Calculations on a neutral missing Ag atom (v_Ag) in trigonal Ag6SrBa2 (P-31m) (27-atom cell) with r2SCAN meta-GGA yield a near-Fermi-level density of states (DOS, window half-width ≈ 0.4 eV) of 0.413 states/eV per atom.

With DFT (PBEsol), we obtain for Sr on the Ba site (Sr_Ba) in tetragonal ZrBaO3 (I4/mcm) (1 in 8) a ΔE_sub of 0.20 eV.

With PET-MAD-S 1.6+D3(BJ) (machine-learned potential), we obtain for rhombohedral SnRaF6 (R-3) an atomic volume of 15.2 Å3/atom.

Calculations on a two-dimensional crystal of rhombohedral Te2As2S (R-3m) (2 layers) with HSE12s yield a computed bandgap of 1.20 eV.